surface obtained by adding 13.5 F atoms per nm² to pristine Si(100) with tilted dimers in p(2×2) order, one impact of a neutral 5 eV H atom, incident along the normal, aimed at a point 0.1 Å from the highest Si atom, on a line that passes 1.30 Å from F 0.8 Å above the top and 1.50 Å from F 0.6 Å above the top, slab at 0 K, depths below the host's highest atom, negative above it
functional: r2SCAN molecular dynamics
remark: one trajectory, not a mean
slab kinetic energy at 12.7 fs: 0.39 eV
slab kinetic energy at 14.8 fs: 0.30 eV
slab kinetic energy at 16.9 fs: 0.23 eV
slab kinetic energy at 19.1 fs: 0.19 eV
slab kinetic energy at 21.2 fs: 0.20 eV
slab kinetic energy at 23.4 fs: 0.23 eV

interstitial O close to the interface of Al2O3 on the Ga-terminated (001) surface of GaAs, 0.5 Å into the GaAs from interface 2, the lower cation-terminated (001) face of GaAs against Al2O3, bonded to 1 As + 1 Ga at charge 0, bonded to 1 Al + 2 Ga at charge -2
functional: HSE06
remark: one site in one model; its depth differs with its charge
net spin moment, q = -2: 0.00 μB
d(O–Al), shortest bond of the O atom, q = -2: 1.790 Å
intrinsic atomic orbital charge, O atom, q = -2: -0.85 e

gas-phase dissociative electron attachment e⁻ + P(OH)(OiPr)2 → P(OH)(OiPr) + OiPr⁻
functional: r2SCAN-D4//ωB97X-D3(BJ)
remark: not checked against measurements
thermochemical reaction threshold ΔE(0 K): 2.10 eV

HfZrO4 (space group Pc), Al on Hf's site next to Al on Zr's site, polar orthorhombic phase, Hf and Zr in alternate (001) planes, charge -1, spin 1/2, about C1 symmetry, nucleus: O with 1 Al at 1.95 Å, 1 Hf at 2.04 Å and 1 Zr at 2.17 Å, 2.46 Å from the atom with the most spin
functional: DD-PBE0 on HSE06 geometries
remark: this charge is never the stable one
¹⁷O Fermi contact term: -19.1 MHz
¹⁷O anisotropic HFCC A_aniso (A∥ = A_iso + 2A_aniso): -18.5 MHz
¹⁷O quadrupolar coupling constant CQ: -1.26 MHz
local spin population from Voronoi analysis: 0.108 electrons

uncovered MgO (100) crystal face, etch step CCl4(g) → CCl3 (on 2 Mg) + Cl (on 2 Mg), where the CCl3 is held only through its Cl, with no bond from its C to the surface (CCl4 breaking its C-Cl bond), 1.41 nm² cell
functional: r2SCAN+rVV10
remark: the saddle may be that of another motion
zero-point energy correction to the barrier relative to the adsorbed reactant: -0.07 eV
zero-point correction to the barrier measured from the separated reactants: -0.05 eV

monoclinic ZrO2 (space group P21/c), vanadium (V, which isn't a vacancy) on Zr's site, net spin 1 μB at charge 0 and 2 μB at charge -1
functional: HISS
remark: the carrier changes its orbital on the way; the host also self-traps holes; from an extrapolated curve; such barriers missed their lab check, and real ones can be far lower
classical h⁺ capture barrier (CCD curve crossing, q_initial = -1): 0.77 eV

ZnSe (zinc monoselenide), rhenium on the zinc site (Re(Zn)), with chemical potentials relative to the elements of 0 eV for Re and 0 eV for Zn
functional: r2SCAN with HSE06 band edges
remark: an unsure finite-size correction; not checked against measurements
formation energy at the VBM for charge state +3: 2.47 eV

reaction Rh(CH2CHCHCH2)(Cp)* → Rh(CH2CHCCH2)(Cp)* + H* on Rh(111) precovered with 12.7 H per nm², 1.57 nm² cell
functional: RPBE//rev-vdW-DF2
remark: the barrier may be too high, as the path starts above the reactants' lowest state; it binds differently on the clean surface
transition-state energy relative to that on the clean surface, both referenced to the gas phase: 1.82 eV

bare Ru(0001), ordered monolayer of the thiol C6H6S (R-SH → RS* + ½ H2, R = phenyl), 3.17 molecules per nm², 1 per cell
functional: r2SCAN+rVV10 on rev-vdW-DF2 geometries
remark: not checked against measurements; a ring has leant over, and binds through its carbons
monolayer formation energy per molecule from the uncoated substrate and the vapor (negative values favorable): -2.98 eV

bare Ge(100), with buckled dimers (p(2×2)), surface Ge atom (bonded to 3 Ge, and to I of the adsorbate; 0.5 Å below the adsorbate-free surface's top heavy atom) beside reacted HI (split into I (on Ge) and H (on Ge)), coverage 0.78 per nm²
functional: HSE06 ΔSCF on r2SCAN+rVV10 geometries
remark: its lab check passed, but had no case like this; a 3p hole stands in for the 3d one; other products may be lower
Ge 3d5/2 core-level binding energy (CLBE, from the surface's pre-adsorption vacuum level, aligned to one measured peak): 34.16 eV
Ge 3d5/2 binding energy shift relative to the substrate peak: 0.33 eV

planar-constrained hexagonal h-AlN with 12.5% of the cations replaced by Ga and 12.5% by Y, stress-free, one quasi-random Al36Ga6Y6N48 cell
functional: r2SCAN+rVV10
mean Al charge state from Bader partitioning, positive for electron loss: 2.51 e
mean Y charge state from Bader partitioning, positive for electron loss: 1.96 e
mean Ga charge state from Bader partitioning, positive for electron loss: 1.68 e
mean N charge state from Bader partitioning, positive for electron loss: -2.34 e

HfSiO4 (hafnium(IV) silicate) (space group I41/amd), nickel on the hafnium site (Ni(Hf)), net spin 3 μB at charge -1 and 2 μB at charge -2
functional: DD-r2SCAN
remark: such values missed their lab check
emission FWHM at 0 K for electron capture in charge state -1: 0.57 eV
free-to-bound emission linewidth at 0 K (hole capture in charge state -2): 0.55 eV

sinoite (disilicon dinitride oxide), phosphorus on the silicon site (P(Si)), net spin 0 μB at charge +1 and 1 μB at charge 0
functional: r2SCAN
remark: one charge is never the lowest (negative U); such barriers missed their lab check, and real ones can be far lower
classical h⁺ capture barrier (CCD curve crossing, q_initial = 0): 0.54 eV

NbN (niobium(III) nitride) (space group P-6m2), antimony diffusion by exchange with a vacancy, on Nb's site, paired with a vacancy of Nb
functional: RPBE on r2SCAN geometries
remark: not checked against measurements
solute–vacancy binding energy (positive = attractive): 0.28 eV

β-Ga2O3 (space group C2/m), Fe on Ga's site next to interstitial H, in its lowest form at each charge
functional: DD-r2SCAN
remark: the pair may not be bound; not checked against measurements
V_rel (q = +2, EF = VBM): 2.5 Å^3
relaxation volume ΔV_rel of the +2 charge state, Fermi energy at the conduction band edge: 16.9 Å^3

AlBr2I adsorbate on D0₂₃-type ZrAl3(110), Al termination
functional: RPBE//rev-vdW-DF2
remark: the same calculation in rev-vdW-DF2 missed its lab check
E_ads (negative if bound): -1.51 eV
formation energy referenced to solid Al and gas-phase HBr, HI and H2: -4.35 eV

adsorbate-free Ti(0001) surface, ordered monolayer of the phosphonic acid C12H27O3P (R-PO(OH)2 → RPO3H* + ½ H2, R = dodecyl)
functional: rev-vdW-DF2
remark: this kind of calculation missed its lab check; r2SCAN+rVV10's magnetism here may be an artefact; at one density or more, without spin, though the layer may be magnetic; at one density or more, a packing that reacted further is lower, so the layer may not last
packing density with the lowest energy per molecule among 3.37, 3.85 and 4.49: 3.37 molecules/nm²

single Zr atom adsorbed on Mo(100)
functional: transition-state theory on PBEsol
remark: the same calculation in r2SCAN+rVV10 missed its lab check on barriers
Γ_hop per path in the easiest direction at 25 °C: 0.064 s⁻¹
Γ_hop per path in the easiest direction at 100 °C: 36 s⁻¹
Γ_hop per path in the easiest direction at 250 °C: 48000 s⁻¹
Γ_hop per path in the easiest direction at 400 °C: 2.6e+06 s⁻¹

homogeneous gas reaction GeH4 + Br → GeH3 + HBr (abstraction by Br)
functional: PW6B95-D3(BJ)//ωB97X-D3(BJ)
ΔHr(T = 298 K): -6.7 kJ mol⁻¹

Cu (copper) (space group Fm-3m), Ga randomly substituted for Cu, 2.9 per 100 lattice sites
functional: r2SCAN on PBEsol geometries
electronic density of states at the Fermi energy, N(EF): 0.27 states/(eV atom)

bilayer of GaSe-type Ga2SSe (S-Ga-Ga-Se from the bottom) on ZrS2 in AbC AbbA stacking, sites lettered from the bottom, anions in capitals, strained to a common lattice
functional: rev-vdW-DF2
remark: not checked against measurements; sensitive to the choice of valence shells
perpendicular distance between facing atomic planes of neighbouring layers: 2.967 Å

Si vacancy-2H complex in the near-interface region of SiO2 on strained Si0.75Ge0.25(001) matched to Si, 0.9 Å into the Si0.75Ge0.25 from interface 1
functional: HSE06
remark: one site in one model; the defect moves or rebonds away from this site; includes a wider rearrangement of the stack; not checked against measurements
E_pass (vs. H2 molecules, EF at Si0.75Ge0.25 midgap, exothermic if negative): -1.21 eV

3C-SiC(001)-2x1, H-covered except at the site, reaction SiH2(g) + CH3* → CH2(SiH3)* (insertion in a surface bond) at a surface Si atom, a neighbouring Si bears H, 1.52 nm² cell
functional: ωB97M-V//r2SCAN+rVV10
remark: not checked against measurements
activation energy with respect to the adsorbed reactant: 0.88 eV
barrier for the reverse reaction: 3.14 eV

H diffusion within the Σ5 symmetric tilt grain boundary with (210) boundary plane and [001] tilt axis in fcc Ag
functional: r2SCAN
remark: this method missed its lab check
Arrhenius activation energy for diffusion along [001], including any point-defect formation term: 0.15 eV
Arrhenius activation energy for diffusion along [1-20], including any point-defect formation term: 0.17 eV
change in diffusion activation energy from bulk to boundary (direction of lowest activation energy): -0.02 eV
lowest grain-boundary diffusion activation energy relative to bulk, including the segregation energy: -0.20 eV